Computed values

1. InGaS2 [P-3m1]: LDA V/N 22.8 A^3/atom
2. MgPbGe₂N₄ [Cm], at 10 GPa: PBE+D3 V/N 13.1 A^3/atom